DFT results

| formula | space group | system | functional | D(E) averaged from about 0.2 eV below to about 0.2 eV above EF [states/eV per atom] |
|---|---|---|---|---|
| Mg2Rh3In (110) | P4/mmm | 6.6 Å thick film | GGA-PBEsol | 0.800 |